At the r2SCAN meta-GGA level, NaGdO2 (space group I41/amd) shows a total magnetic moment per atom of 0.00 Bohr magnetons per atom.